{"formula": "TlIn3I4", "sg": "Pm", "xc": "r2SCAN meta-GGA", "r2SCAN electronic dielectric constant": 8.23}